* A-lanthanum oxide, Sr–F complex (SrLa–FO), charge +1, spin 1/2, on the O site with 6 La at a mean 2.73 Å, about C1 symmetry, nucleus: Sr with 6 O at 2.38 to 2.83 Å and 1 F at 2.82 Å, part of the defect, 2.83 Å from the atom with the most spin: HSE06 (remark: a lower, rearranged state exists; the isotropic part lacks core polarization) principal ⁸⁷Sr hyperfine value (smallest in size) 2.50 MHz, principal ⁸⁷Sr hyperfine value (middle in size) 4.66 MHz, principal ⁸⁷Sr hyperfine value (largest in size) 4.78 MHz